Simulation summary

tetragonal BaO2 (I4/mmm), at 7.5 GPa | PBEsol | electron band mass 0.54 m0